Calculated properties

single oxygen vacancy with an added NH unit near the amorphous SiO2/amorphous InGaZnO4 heterointerface, 3.3 angstroms inside the InGaZnO4 (amorphous) from interface 1 by HSE06 (remark: one site in one model; includes a wider rearrangement of the stack; a lower structure may be missing; not checked against measurements) => E_bind relative to a free NH radical (Fermi energy at the CBM of amorphous InGaZnO4, positive for exothermic binding) 3.40 eV